crystal	space group	system	theory	remark	result
Al(N(CH3)2)2F adsorbed on Al-terminated γ-TiAl(110)	-	-	optB88-vdW//rev-vdW-DF2	the same calculation in rev-vdW-DF2 missed its lab check	adsorbate binding energy (negative = attractive) -2.95 eV; formation energy relative to Al(s), CH4(g), NH3(g), HF(g) and H2(g) -1.32 eV
polar orthorhombic (Pca21) HfO2 with La on 12.5% of the cation sites, Ce on 6.25% of the cation sites and compensating vacancies on 3.12% of the O sites	-	stress-free, one quasi-random Hf26La4Ce2O62 cell	DFT (PBEsol)	not checked against measurements; the polar phase is strongly distorted	B_VRH 200 GPa; modulus of rigidity (Hill average) 86 GPa
clean TiN(100)	-	C atom (in C8H10O2Ru; bonded to 3 H and C; 5.6 Å above the adsorbate-free surface's top heavy atom) of the adsorbed product of the step Ru(dmbd)(CO)3 → Ru(dmbd)(CO)2* + CO* (dmbd = 2,3-dimethylbutadiene), areal coverage of 0.86 per square nanometer	RPBE ΔSCF on r²SCAN+rVV10 geometries	its lab check passed, but had no case like this; the product may have lower forms; the hole is probably overscreened in this small cell; a charge-transfer final state, so the main line may lie higher	binding energy of the C 1s photoemission line (zero at the Fermi level, calibrated using one measured line) 285.57 eV
amorphous InGaZnO4 generated with a cooling rate of 3 K/ps	-	Zn atom (bonded to 4 O; 2.57 Å from the defect) at interstitial H (charge -1; as a hydroxyl; nearest metals Zn at 2.3 Å, Zn at 2.6 Å, Zn at 2.6 Å, In at 2.7 Å and Zn at 2.9 Å)	LAK on r²SCAN geometries	such values missed their lab check; a learned potential made the glass; metals trap two of the electrons, and in HSE06 such forms are almost never as stable as charge +1; includes a lasting rearrangement of the glass	⁶⁷Zn NMR quadrupolar coupling parameter C_Q 20.4 MHz
AlN(0001) with 3/4 ML of F (1 ML = one per top-layer Al atom)	-	surface Al atom (bonded to 3 N, and to Cl of the adsorbate; 1.7 Å below the adsorbate-free surface's top heavy atom) beside reacted AlCl3 (split into AlCl2 (on Al and F) and Cl (on Al)), areal coverage of 1.00 per square nanometer	r²SCAN on r²SCAN+rVV10 geometries	the slab has an unscreened polarization field; other products may be lower	ground-state q_Bader(Al) 2.40 e; Bader charge on Al in the core-hole state, including the charge of the hole 2.65 e
gaseous Se(CF3)Cl	-	-	PBE0-D3(BJ)	-	Se-C bond length (central atom to ligand) 1.968 Å; Se-Cl bond length (central atom to ligand) 2.144 Å; intrinsic atomic orbital (IAO) charge of the central Se atom 0.27 e; net Bader charge on the Se center 0.49 e
gaseous SiH4	-	10 Pa partial pressure, N2 buffer gas at 100 Pa	unimolecular rate theory on PBE0-D3(BJ)	the same calculation in ωB97M-V missed its lab check on main-group rates	base-10 logarithm of the total one-step unimolecular dissociation rate in s⁻¹ at 100 °C -22.0; base-10 logarithm of the total one-step unimolecular dissociation rate in s⁻¹ at 200 °C -14.8; base-10 logarithm of the total one-step unimolecular dissociation rate in s⁻¹ at 300 °C -10.2; base-10 logarithm of the total one-step unimolecular dissociation rate in s⁻¹ at 400 °C -6.9; decomposition temperature at a total one-step unimolecular rate of 0.01 s⁻¹ 655 °C
the gas-phase reaction AlEt2 → AlEt + Et	-	-	a collision-limit estimate on ωB97M(2)//PBE0-D3(BJ)	not checked against measurements	maximum possible log10 k∞ at 200 °C, k∞ in s⁻¹ 1.3; maximum possible log10 k∞ at 300 °C, k∞ in s⁻¹ 4.5; maximum possible log10 k∞ at 400 °C, k∞ in s⁻¹ 6.7
tetragonal LaPd2Ge2	I4/mmm, #139	r2SCAN-relaxed structure	LAK + Boltzmann transport with a constant relaxation time	the same calculation in r2SCAN missed its lab check on Hall coefficients for a constant mean free path	normal Hall coefficient at 295 K (low field along a, negative for n-type conduction) 1.94 ×10⁻¹⁰ m³/C; initial slope dρ_H/dB of the ordinary Hall resistivity at 295 K for B ∥ c (negative if electron-like) -1.90 ×10⁻¹⁰ m³/C; orientationally averaged weak-field ordinary Hall coefficient at 295 K 0.659 ×10⁻¹⁰ m³/C
cubic Mo	Im-3m, #229	freestanding 0.63-nm-thick (100)-oriented thin film, thickness: 4 atomic layers, adsorbate: H (ordered, top side only), coverage: 10.1 atoms/nm²	DFT (r2SCAN)	-	density of states at the Fermi energy per conductor atom 0.937 states/(eV atom)
Zn,O-codoped wurtzite Al0.67Sc0.33N with 2.08% of the cation sites occupied by Zn and 2.08% of the anion sites by O	-	zero pressure, one Al31Sc16ZnN47O SQS	DFT (r2SCAN)	-	basal-plane static dielectric constant at fixed strain 9.46; static relative permittivity εr along c at constant strain 13.74
zinc-blende ZnS(110), with one H2S for each top Zn, a third of them split into SH and H	-	surface S atom (bonded to 3 Zn; accepting an H bond from S; 1.9 Å below the surface's top heavy atom; one of 4 alike)	r²SCAN on r²SCAN+rVV10 geometries	the surface is metastable, as it has a lower form	ground-state q_Bader(S) -0.94 e; Bader charge on S in the core-hole state, including the charge of the hole -0.59 e; initial-state ΔBE(S 2p3/2) range across like atoms (max − min) 0.33 eV
Mo((CH3)3CNH2)((CH3)3CN)N adsorbed on Mo/N-terminated β-Mo2N(001)	-	-	optB88-vdW//rev-vdW-DF2	the same calculation in rev-vdW-DF2 missed its lab check	E_form using solid Mo and CH4, NH3 and H2 gases as references 2.91 eV
LaSi2	I41/amd	La vacancy	PBEsol + transition-state theory with r²SCAN vibrations	the same calculation in r2SCAN missed its lab check on diffusion in compounds; a lower path may exist	log₁₀ of the defect's own diffusivity parallel to c (cm²/s, not multiplied by defect concentration) at 300 °C -29.1
amorphous Ta2O5 surface with an OH density of 4.7 nm⁻²	-	reaction Hf(NMe2)4 → Hf(NMe2)3* + NMe2* (Hf(NMe2)4 = tetrakis(dimethylamido)hafnium), supercell area 1.27 nm², p_gas = 10 Pa	transition-state theory on HSE06-D3(BJ)//r²SCAN+rVV10	r2SCAN+rVV10 missed its lab check on sticking probabilities; crowded by its periodic images; one patch of a glass that a learned potential made; the product can fall back, so it assumes a further step that takes 1 s; the slab has a lower form; with estimated vibrations	log10(r_net / s⁻¹) per site at 150 °C, competing reactions neglected -2.8; log10(r_net / s⁻¹) per site at 250 °C, competing reactions neglected -2.5; log10(r_net / s⁻¹) per site at 350 °C, competing reactions neglected -4.6; log10(r_net / s⁻¹) per site at 450 °C, competing reactions neglected -6.7
amorphous oxide of In and Zn in the atomic ratio 2:1	-	O atom (bonded to 2 In and 1 Zn; 2.61 Å from the defect) at an O vacancy holding one H (charge -1; as H on metal; the missing O was bonded to 3 In and 1 Zn; nearest metals Zn at 1.8 Å, In at 1.8 Å, In at 2.2 Å, Zn at 2.9 Å and In at 3.2 Å)	DFT (r2SCAN)	not checked against measurements; a learned potential made the glass; it may ionize in a larger cell; metals trap two of the electrons, and in HSE06 such forms are almost never as stable as charge +1; without the cell's charged background, about 0.2 eV higher per unit of positive charge; with the core hole its sign may differ	initial-state chemical shift of the O 1s binding energy from its mean in the defect-free film -0.25 eV; initial-state O 1s core-level binding energy shift relative to the same atom in the defect-free structure 0.10 eV
freestanding (001)-oriented Hf0.5Zr0.5O2 thin film 6 cation layers thick, cut from the ferroelectric orthorhombic Pca2_1 phase	-	1 × (F⁻ adsorbate on the positive side, substitutional F at an O site on the negative side) per 26 Å² cell, Hf and Zr occupying alternate planes, polar along c	r²SCAN+rVV10	not checked against measurements; the k-mesh can miss a band edge	ionization potential (IP) on the positive-polarization side 6.41 eV; ionization energy of the negative polar surface 7.34 eV; depth of the conduction band minimum below the vacuum level of the positive polar face 2.69 eV; EA (negative polar face) 3.62 eV; computed band-gap energy (counting any surface states) 3.72 eV
α-cristobalite SiO2(101) with an Cl coverage of 4.9 nm⁻²	-	etch step (*O)3SiCl + H2O(g) → (*O)3Si(OH) + HCl(g) (H2O replacing Cl), 1.63 nm² supercell	transition-state theory on rev-vdW-DF2//r²SCAN+rVV10	r2SCAN+rVV10 missed its lab check on barriers; a higher saddle may lie on the way	log10 of the pseudo-first-order rate constant in s⁻¹ per free site, from the gas at 1 Torr and 25 °C -8.0; log10 of the pseudo-first-order rate constant in s⁻¹ per free site, from the gas at 1 Torr and 250 °C -3.7; log10 of the pseudo-first-order rate constant in s⁻¹ per free site, from the gas at 1 Torr and 600 °C -1.3; log10(k/s⁻¹) from the adsorbed state at 25 °C -0.9
decomposition of chemisorbed or physisorbed AlFI to surface-bound AlF and I on Al/Co-terminated CoAl(110)	-	-	RPBE//rev-vdW-DF2	a bond is so stretched that an adsorbate may be little more than its pieces	forward activation barrier from the adsorbed reactant 0.19 eV
otherwise H-covered Si(001)-2×1	-	band of the Ge-Si stretch of SiH2 bonded to C and Ge (one mode per cell) at the reacting site after the step SiH3CH3(g) → SiH2CH3* + H* (at the two atoms of one dimer (bare Ge and bare Ge)), 2.4 nm² cell	DFT (PBEsol)	the product may have lower forms	average interatomic distance in the bonds that stretch 2.390 Å
Pca2₁ Hf0.5Zr0.5O2 with 12.5% Sc on cation sites, compensated by vacancies on 3.12% of O sites	-	(111) film, +2% biaxial strain, one Hf14Zr14Sc4O62 SQS	r²SCAN+rVV10	the polar phase is strongly distorted	average Born effective charge of Sc 3.93 e; average Born effective charge of Hf 5.18 e; average Born effective charge of Zr 5.28 e; average Born effective charge of O -2.62 e
CrB-type YSi	-	after r2SCAN structural relaxation, unit cell with c < a < b	LAK + Boltzmann transport with a constant mean free path	not checked against measurements	orbital MR (B ⊥ I, Bλ = 100 T nm, three-axis average) 0.64 %; orbital MR (B ⊥ I, Bλ = 1000 T nm, three-axis average) 28 %; longitudinal orbital magnetoresistance Δρ/ρ at Bℓ = 100 T nm, averaged over three axes 0.35 %; longitudinal orbital magnetoresistance Δρ/ρ at Bℓ = 1000 T nm, averaged over three axes 17 %
amorphous TiO2 with 4.1 OH per nm²	-	reaction O-H* + MoCl5 → O-MoCl4* + HCl at a full inhibitor layer of (dimethylamino)trimethylsilane (bound by SiMe3(NMe2) + H* → SiC3H9* + C2H7N; 3.4 per nm²), less one molecule per cell,, 1.46 nm² cell, gas at 10 Pa	transition-state theory on optB88-vdW//r²SCAN+rVV10	not checked against measurements; one patch of a glass that a learned potential made; with estimated vibrations	log10 of the rate constant from the adsorbed state in s⁻¹ at 400 °C 7.3
amorphous Al2O3 surface with an OH density of 7.2 nm⁻²	-	reaction O-H* + InCp → O-In* + CpH (InCp = (cyclopentadienyl)indium), surface cell area 1.11 nm²	HSE06-D3(BJ)//r²SCAN+rVV10	r2SCAN+rVV10 missed its lab check on barriers; one patch of a glass that a learned potential made; the adsorbed molecule has a nearly broken bond; the slab has a lower form	activation energy from the adsorbed state 0.84 eV
the gas-phase ion-pair formation e⁻ + PO(OMe) → PO⁻ + OCH3⁺ (rearranged) + e⁻	-	-	PBE0-D3(BJ)//ωB97X-D3(BJ)	not checked against measurements	thermodynamic threshold energy at 0 K 10.27 eV
gas-phase reaction MoOF4 + cyclo[OSiH2OSiH2OSiH2OSiH2] → MoO(OSiH2OSiH2OSiH2OSiH2F)F3	-	second reactant: a molecular model of a siloxane ring of four Si; surface modeled: silica	ωB97X-D3(BJ)	-	length of the reacting Mo–F bond in the first reactant 1.84 Å; Mo–F Mayer bond order in the first reactant (reacting bond) 0.90; Hirshfeld partial charge on the Mo atom of the first reactant 1.13 e; bond distance d(Si–O) (reactant 2, reacting bond) 1.63 Å; Mayer bond index for the Si-O bond that reacts in the second reactant 1.12; Si Hirshfeld charge (reaction site, second reactant) 0.5 e
SiHI3 adsorbed on the silicon-terminated (021) face of the C49 polymorph of TiSi2 (a axis shortest, b axis longest)	-	-	detailed balance with unit sticking on optB88-vdW//rev-vdW-DF2	the same calculation in rev-vdW-DF2 missed its lab check on binding energies	log₁₀ of the desorption rate coefficient in s⁻¹ at 200 °C 10.0; log₁₀ of the desorption rate coefficient in s⁻¹ at 300 °C 11.1; log₁₀ of the desorption rate coefficient in s⁻¹ at 400 °C 11.9
the gas-phase reaction Hf(NMe2)3(NEt2) → Hf(NHEt)(NMe2)3 + C2H4	-	-	PBE0-D3(BJ)	-	absolute value of the TS imaginary frequency 916 1/cm; r‡(C···H), breaking 1.711 Å; r‡(N···C), breaking 1.543 Å; d(N-H) of the forming bond in the transition state 1.146 Å
clean tungsten (110) surface	-	WCl5 adsorbed on a full inhibitor layer of (dimethylamino)trimethylsilane (bound by SiMe3(NMe2) → SiC5H14N* + ½ H2; 2.0 per nm²), less one molecule per cell,, surface cell area 1.48 nm²	optB88-vdW//r²SCAN+rVV10	not checked against measurements	adsorption energy of the intact molecule, negative when bound -6.19 eV
Ga dangling bond backed by two As atoms and one O atom near the Al2O3 interface with the cation-terminated (001) face of In0.5Ga0.5As	-	0.5 Å into the In0.5Ga0.5As from interface 2, the lower cation-terminated (001) face of In0.5Ga0.5As against Al2O3, total charge 0, reaction: among the atoms of Ga• + HF, a step that breaks In-As, In-F, Al-O and O-H and forms Ga-F, In-H and Al-F	LC-ωPBE	one path at one site in one model; a more direct path may be much lower; the products have a lower arrangement; not checked against measurements	energy of the transition state relative to the final state 0.44 eV
hydroxyl-terminated bixbyite In2O3(111) (3.4 bridging OH nm⁻²) with an additional 0.6 HF nm⁻² adsorbed	-	removal of one surface atom as H2O(g), 1.78 nm² supercell	RPBE//r²SCAN+rVV10	not checked against measurements; an upper bound	lowest removal energy found among the sites, with any ligands supplied by the surface 0.86 eV
ZrO2 with an amorphous structure	-	one He atom, single-cell bottleneck in a ring containing 4 zirconium and 4 oxygen atoms, center-to-nearest-atom distance 1.62 Å in the pristine glass, closest approach 1.90 Å between He and O	r²SCAN+rVV10	not checked against measurements; a learned potential made the glass	Ea for permeation (highest transition state on the easiest route through the glass vs. the free gas) 1.55 eV; migration energy Em (deepest site to the peak of the lowest-barrier path across the glass) 1.40 eV; ΔZPE (permeation barrier) 0.08 eV